First-principles data

Crystal	Symmetry	Method	Remark	Result
CuNiMn<sub>6</sub>O<sub>12</sub>	P1	DFT-r2SCAN	-	magnetic moment 0.03 μB per atom
NiAlO<sub>2</sub>	R-3m	r2SCAN+U	-	volume 9.8 Å³ per atom
LiCa<sub>2</sub>YO<sub>4</sub>	Fmmm	DFT-r2SCAN	-	volume 13.2 Å³ per atom
NaSbN<sub>2</sub>	R-3m	DFT-r2SCAN	-	formation energy 0.01 eV per atom
GdO(OH) (gadolinium oxyhydroxide)	Pmn2<sub>1</sub>	r2SCAN+rVV10	-	formation energy -2.77 eV per atom
K<sub>2</sub>Be<sub>2</sub>O<sub>3</sub>	P2<sub>1</sub>/c	DFT-r2SCAN	-	formation energy -2.25 eV per atom
β-strontium cyanamide	R-3m	G0W0 with the Bethe-Salpeter equation (from r2SCAN)	estimated for the indirect exciton, with the direct one at 5.10 eV	theoretical optical gap by G0W0 and the Bethe-Salpeter equation 4.13 eV
La2Hf2Ta2N5	R3m	DFT-r2SCAN	-	volume 13.9 Å³ per atom
Na<sub>2</sub>NiMnO<sub>4</sub>	Imma	DFT-r2SCAN	-	magnetic moment 0.12 μB per atom
LuTaO<sub>4</sub> (lutetium tantalate)	P2<sub>1</sub>	DFT-HSE06	-	theoretical band gap 5.24 eV
La<sub>2</sub>S<sub>3</sub> (lanthanum sulfide)	Pnma	DD-r2SCANH with spin-orbit coupling	-	excess of the least direct gap over the band gap by DD-r2SCANH 0.00 eV
Tl<sub>4</sub>Ge<sub>3</sub>Te<sub>8</sub>	C2	r2SCAN+rVV10	-	formation energy -0.19 eV per atom